Formula	Symmetry	System	Theory	Density of states within about 0.4 eV of the Fermi energy [states/eV per atom]
D0c Pt₃Al	-	-	rVV10	0.508
triclinic Ca₃Au₄Zn₇	P-1	neutral antisite Zn on the Au sublattice (Zn_Au) (5-fold site), periodic cell with 28 atoms	r²SCAN	0.391